Simulation summary

crystal & system & method & remark & energy per atom referenced to the P31c structure [meV atom⁻¹] \\
\hline
beta-Si3N4 & started as P63/m & r2SCAN & doubtful: it includes the strain energy of another functional's geometry & -3.07 \\